Calculated properties

Calculations on Co migration by the vacancy mechanism in NiSi (space group Pnma) (on Ni's site, paired with a vacancy of Ni, axes b < a < c, rich limits set by the pure elements or spontaneous vacancies, ignoring other compounds) with r²SCAN (remark: this method missed its lab check; diffusion in real samples may be far faster) yield a Ni-rich activation energy for diffusion via equilibrium vacancies of 4.71 eV and a Si-rich activation energy for diffusion via equilibrium vacancies of 3.77 eV.
With r²SCAN, we obtain for the 10 non-hydroxyl O atoms (those within 4 Å of the defect) at interstitial H (charge -1; as a hydroxyl; nearest metals Ga at 2.4 Å, Ga at 2.5 Å, Zn at 2.6 Å, Zn at 2.7 Å and In at 2.8 Å) in amorphous In-Ga-Zn oxide (In:Ga:Zn = 1:3:2) (remark: not checked against measurements; a learned potential made the glass; metals trap two of the electrons, and in HSE06 such forms are almost never as stable as charge +1; without the cell's charged background, about 0.2 eV higher per unit of positive charge) an average initial-state O 1s core-level binding energy shift relative to the same atoms in the defect-free structure of -0.02 eV.
With r2SCAN+rVV10, we obtain for rock-salt AlN co-doped with 12.5 at.% Mg and 4.17 at.% Mo (cation basis) (stress-free, one quasi-random Al40Mg6Mo2N48 cell) (remark: this method missed its lab check) a total energy difference with respect to the wurtzite phase of 185.7 meV per formula unit.
With transition-state theory on optB88-vdW//r2SCAN+rVV10, we obtain for the reaction O-H* + SiMe2(NMe2)2 → O-SiMe2(NMe2)* + HNMe2 (SiMe2(NMe2)2 = bis(dimethylamino)dimethylsilane) on model Ru native oxide: disordered RuO2 overlayer on Ru(0001), 3.8 OH per nm² (1.57 nm² cell, gas at 10 Pa) (remark: r2SCAN+rVV10 missed its lab check on sticking probabilities; a higher saddle may lie on the way; its electronic state is in doubt; one patch of a glass that a learned potential made; with estimated vibrations) a log10 of the backward rate constant (s⁻¹) at 250 °C of 11.7 and a log10 γ (γ = reaction probability per collision) at 250 °C of 0.0.
With RPBE, we obtain for interfacial P in the Rh(111)/N-TiN(111) coincidence interface (N-terminated TiN) (one solute atom per 1.00 nm², matched at 16:13 surface cells, rotated by 13.9°, TiN strained by -0.4% and -0.4%) (remark: the same calculation in r2SCAN missed its lab check; an idealized interface, with no sites tried inside the TiN) a free-surface minus interface segregation energy per solute atom (Rice-Wang, negative = embrittling), with the solute on the TiN fracture surface of -0.10 eV.
With r²SCAN, we obtain for the F_N defect in α-GaN (charge 0, atom: F with 3 Ga at 1.92 to 2.26 Å, part of the defect) a ground-state partial charge on fluorine from Bader analysis of -0.85 e.
With rev-vdW-DF2, we obtain for Al(N(CH3)2)(acac) adsorbed on Al-terminated RuAl(100) (acac: acetylacetonate) (remark: this method missed its lab check) a formation energy E_f with respect to solid aluminum and gaseous CH4, H2O, NH3 and H2 of 2.52 eV.
Calculations on a Zn atom (bonded to 4 O; 2.25 Å from the defect) at interstitial H (charge +1; as a hydroxyl; nearest metals Zn at 2.3 Å, Zn at 2.4 Å, Zn at 2.4 Å, Zn at 2.6 Å and Zn at 2.6 Å) in amorphous In-Zn oxide (In:Zn = 1:3) with LAK on r2SCAN geometries (remark: such values missed their lab check; a learned potential made the glass; the sign means little, as η is near 1) yield a QCC C_Q for Zn-67 of 18.8 MHz.
With r2SCAN+rVV10, we obtain for a surface Hf atom (bonded to 5 O, and to O of the adsorbate; 0.9 Å below the adsorbate-free surface's top heavy atom) beside reacted acetic acid (split into C2H3O (on Hf and O) and OH (on Hf)) on bare, unpassivated (001) surface of the monoclinic polymorph of HfO2 (coverage 0.95 per nm²) (remark: the surface is metastable, as it has a lower form; other products may be lower) a min. Hf-O bond distance of 2.04 angstrom, a longest Hf–O bond length of 2.25 angstrom and a hafnium–oxygen bond distance to the adsorbate of 2.11 angstrom.
Calculations on cyclo[CH(SiCl2)CHCHCHCH] adsorbed on Sc/Si-terminated ScSi(010) (axes c < a < b) with RPBE//rev-vdW-DF2 (remark: the same calculation in rev-vdW-DF2 missed its lab check; the program warned about an electronic state) yield a ΔE_f [HCl(g)/SiH4(g)/CH4(g)/H2(g) reference] of 4.03 eV.
With HSE06, we obtain for the N_O–Mg_Si pair in quartz (SiO2) (space group P3_221, #154) (charge -1, spin 1, about C1 symmetry, nucleus: O with 1 Si at 1.56 Å and 1 Mg at 1.86 Å, 2.85 Å from the atom with the most spin) a site-projected net spin of p character (PAW sphere) of 0.033 electrons.
With LAK on r2SCAN geometries, we obtain for an O atom (bonded to 2 In and 1 Ga; 3.67 Å from the defect) at interstitial H (charge -1; as a hydroxyl; nearest metals Ga at 2.4 Å, Ga at 2.5 Å, In at 2.7 Å, Ga at 2.8 Å and In at 3.0 Å) in amorphous In-Ga oxide (In:Ga = 3:1) (remark: such values missed their lab check; a learned potential made the glass; it may ionize in a larger cell; metals trap two of the electrons, and in HSE06 such forms are almost never as stable as charge +1; includes a lasting rearrangement of the glass) a NQCC C_Q for ¹⁷O of 4.06 MHz.
With transition-state theory on rev-vdW-DF2//r2SCAN+rVV10, we obtain for H2 adsorbed on a full inhibitor layer of methanethiol (bound by MeSH → CH3S* + ½ H2; 6.1 per nm²) on Cu(111) (clean surface) (1.48 nm² cell) (remark: r2SCAN+rVV10 missed its lab check on layers' densities and losses) a decadic logarithm of the molecular desorption rate constant in s⁻¹ at 350 °C of 13.0 and a decadic logarithm of the molecular desorption rate constant in s⁻¹ at 450 °C of 12.9.
With r²SCAN, we obtain for Cl occupying the oxygen site in amorphous 3:1:1 In-Ga-Zn oxide (at an O site originally bonded to Ga at 1.85 Å, Ga at 1.95 Å, In at 2.16 Å, Fermi level at the conduction band minimum, against ½Cl2 and ½O2) (remark: a learned potential made the glass; not checked against measurements; one site in one model; in a larger cell the conduction band may take its electrons) a defect formation energy E^f[X^q] for q = -1 of 3.89 eV.
Calculations on gaseous SiCl3(Me-amd)⁻ (doublet, anion of: trichloro(N,N'-dimethylacetamidinato)silane) with ωB97X-D3(BJ) yield a center-to-ligand d_min(Si–Cl) of 2.123 angstrom, a longest Si–Cl distance from the central atom to a ligand of 2.204 angstrom, a center-to-ligand d_min(Si–N) of 1.757 angstrom, a longest Si–N distance from the central atom to a ligand of 1.809 angstrom, a smallest Cl–Si–Cl bond angle of 90 degrees and a widest Cl–Si–Cl angle of 105 degrees.
Calculations on interstitial Cu in amorphous SrTiO3 (charge +1, mean over cells) with DD-PBE0 on r2SCAN geometries (remark: not checked against measurements; a learned potential made the glass) yield an overall barrier to travel 10 Å from the most stable position of 1.43 eV.
Calculations on wurtzite Al0.75Sc0.25N with Ga on 25% of the cation sites (stress-free, one quasi-random Al24Sc12Ga12N48 cell, uniform polarization reversal through the layered hexagonal structure) with PBEsol (remark: not checked against measurements) yield a ΔE_sw (switching barrier) of 152.8 meV per formula unit and an energy of the polarization-reversed state with respect to the starting state, for a fixed dopant arrangement of 2.9 meV per formula unit.
With r²SCAN, we obtain for an O atom (neighbours Ga at 1.83 Å (which has 4 O), Ga at 1.94 Å (5 O), Zn at 2.25 Å (5 O), In at 2.38 Å (6 O); 2.39 Å from the defect) at an O vacancy (charge +2; the missing O was bonded to 2 Ga and 1 Zn; nearest metals Zn at 1.6 Å, Ga at 2.4 Å, Ga at 2.7 Å, Zn at 3.5 Å and Ga at 3.5 Å) in amorphous indium gallium zinc oxide with an atomic ratio of In:Ga:Zn = 2:3:1 (remark: not checked against measurements; a learned potential made the glass; without the cell's charged background, about 0.2 eV higher per unit of positive charge; with the core hole its sign may differ) an O 1s XPS binding energy shift (initial-state approximation) referenced to the mean of all O sites in the defect-free film of 0.10 eV and a change in the atom's initial-state O 1s binding energy on introducing the defect of 0.69 eV.
Calculations on the adsorbed product of the step O-H* + WF6 → O-WF5* + HF on a-InGaZnO4 functionalized with OH at 6.9 groups/nm² (coverage 0.86 per nm²) with r2SCAN on r2SCAN+rVV10 geometries (remark: one small patch, and a learned potential made the glass; the surface is metastable, as it has a lower form; the product may have lower forms) yield an E_vac(with adsorbate) − E_vac(without adsorbate) of 0.70 eV.
With r²SCAN, we obtain for the H_i–C_O pair in monoclinic ZrO2 (charge +3, at a 3-fold site of O, C1 symmetry, atom: the defect's H, with 1 C and 1 Zr as neighbours) a highest local vibrational mode (LVM) frequency with only this atom allowed to move of 2998 cm-1, a single-atom vibrational frequency along the axis of intermediate stiffness with all other atoms frozen of 1386 cm-1 and an Einstein wavenumber along the softest principal axis (all other atoms fixed) of 1037 cm-1.
Calculations on HCl-adsorbed bixbyite Y2O3(111) (0.5 HCl/nm², initially bare) (1.94 nm² cell) with r2SCAN+rVV10 (remark: from a provisional projection) yield an avg. ICOHP (Y–O back bonds, intact), before modification, surface Y binding 1 added Cl of -4.04 eV and a mean ICOHP of the intact Y–O back bonds after modification, for surface Y bonded to 1 added Cl of -3.73 eV.
Calculations on Au on Si's site next to N on Si's site in diamond cubic Si (space group Fd-3m) (charge +1, spin 1/2, about C1 symmetry, nucleus: Au with 3 Si at 2.42 to 2.44 Å, part of the defect, 2.42 Å from the atom with the most spin) with r2SCAN on HSE06 geometries (remark: transition-metal guests' couplings missed their lab check; the orbital term is left out, and may be large) yield a ¹⁹⁷Au Fermi contact term a_iso of -55.9 MHz and a gold-197 anisotropic hf parameter b (A∥ = a + 2b) of 17.8 MHz.
With r2SCAN-D4/SMD//B3LYP-D4 with 12 explicit outer waters, we obtain for the addition of neutral C3H4O4 to [Sb(OH)3] yielding [Sb(C3H2O4)(OH)(H2O)2] in aqueous medium (ligand, in any protonation state: malonate) (remark: not checked against measurements, and ωB97M-V/SMD's mean absolute error on binding constants is 1.8 log units) a base-10 logarithm of the equilibrium constant at 25 °C of 1.6.
Calculations on interstitial titanium diffusion in CoSi2 (space group Fm-3m, #225) with RPBE on r2SCAN geometries (remark: not checked against measurements) yield an activation energy for migration in three dimensions of 2.94 eV and a transition-state solution energy of Ti, highest saddle, vs. elemental bulk Ti of 1.89 eV.
Calculations on the reaction Hf(NMe2)4 → Hf(NMe2)3* + NMe2* (Hf(NMe2)4 = tetrakis(dimethylamido)hafnium) at a full inhibitor layer of butylphosphonic acid (bound by BuPO3H2 + OH* → PC4H10O3* + H2O; 5.6 per nm²) on Cu2O(100) model of the Cu native oxide, with 5.6 bridging OH sites per nm² (1.43 nm² cell) with optB88-vdW//r2SCAN+rVV10 (remark: not checked against measurements; a surface atom is drawn up, over an unknown barrier; an inhibitor lifts off the surface, over an unknown barrier; from a constrained structure, not a true saddle; includes a rearrangement of the surface; its electronic state is in doubt) yield a saddle-point energy relative to the isolated reactants of 5.37 eV and a ΔE‡ (from the adsorbed state) of 6.12 eV.
Calculations on the [Al(C7H4O3)(H2O)4]⁺ cation in water (octahedral, singlet, ligand bound by 1 carboxyl O and 1 phenolic O; ligand, in any protonation state: salicylate) with ωB97M-V/SMD//B3LYP-D4 with 12 explicit outer waters yield a net IAO charge on the outer-sphere waters of 0.48 e.
With PBEsol, we obtain for the ledge along [011] on the (100) surface terminated by the Al layer of NiAl (space group Pm-3m, #221) (unreconstructed, one layer high, from the vicinal (3 -1 1) surface with terraces 6.1 Å wide, second lowest-energy edge termination in PBEsol at midway chemical potentials, whose least coordinated atom is Al with 6 neighbours, stoichiometric) (remark: rough, as it depends on the slab's thickness; such dipoles came out smaller than the few measured ones) a step dipole per period along the edge (positive values lower the work function) of 0.056 D.
Calculations on acid-mediated hydrolysis of the silicon–fluorine bond by aqueous H3O⁺ on a halogen-etched silicon surface modeled as a Si(SiH3)3–F cluster (3 further explicit waters, etchant at 1 mol/L, direct path with no adduct) with DLPNO-CCSD(T)/CBS//B3LYP-D4 plus ωB97M-V/SMD solvation (remark: this method missed its lab check; probably too high, as the hydronium must stay beside the bond) yield a Gibbs energy change ΔG for forming the prereaction complex from the separated reactants at 25 °C of 36.7 kJ/mol and a relative free energy of the product complex (PC) at 25 °C, with the sum of the isolated reactants set to zero of 73.3 kJ/mol.
With r2SCAN with spin–orbit coupling + Boltzmann transport with a constant mean free path, we obtain for LaPd2Si2 (space group I4/mmm, #139) (r2SCAN structure) (remark: not checked against measurements) a three-axis average of the transverse orbital MR at a field-mean free path product of 100 T nm of 0.69 %, a three-axis average of the transverse orbital MR at a field-mean free path product of 1000 T nm of 20 %, an orbital Δρ/ρ (B ∥ I, three-axis average, Bℓ = 100 T nm) of 0.21 % and an orbital Δρ/ρ (B ∥ I, three-axis average, Bℓ = 1000 T nm) of 9.2 %.
Calculations on the reaction Si-O + H2 → Si-H + H-O of one molecule with one Si-O bond in amorphous SiOCN with 11% H (modelled as Si40O40N18C10H14) (at one 1.68 Å bond picked for a low transition state, with the attacked Si bonded to 2 O, 1 N and 1 C, and the leaving O to 2 Si at an angle of 153° to the bond) with PBE0-D3(BJ) on r2SCAN+rVV10 geometries (remark: the glass is a bond-switching model) yield a calculated Γ-point band gap of the cell before the molecule is introduced of 6.46 eV, a calculated HOMO–LUMO gap of the reactant-complex cell at Γ of 6.54 eV, a calculated zone-center band gap of the transition-state supercell of 6.53 eV and a calculated Γ-point band gap of the product supercell of 6.49 eV.
With a mean-field microkinetic model on r2SCAN+rVV10//rev-vdW-DF2 (worse than guessing on published processes), we obtain for thermal ALD cycle [RhCl(PF3)2]2/purge/CH3OH/purge for Rh growth on Rh(111) (doses: 10 Pa for 2 s then 100 Pa for 10 s, with 5 s purges) (remark: this model missed its lab check; the slab's lower magnetic state isn't used; no growth of Rh; that may be false, as this functional puts deposition too far uphill) a net GPC (Rh, 100 °C) of 0.00 atoms/nm², a net GPC (Rh, 200 °C) of 0.00 atoms/nm² and a net GPC (Rh, 300 °C) of 0.014 atoms/nm².
With PBE0-D3(BJ)//ωB97X-D3(BJ), we obtain for the gas-phase dissociative electron attachment e⁻ + YMe2(OH) → YMe2 + OH⁻ (remark: not checked against measurements) a reaction threshold energy from thermochemistry at 0 K of 3.64 eV.